Simulation summary

* 2H-NbLiS$_{2}$: vdW-DF (remark: without LO-TO splitting) highest Γ-point phonon frequency 447 1/cm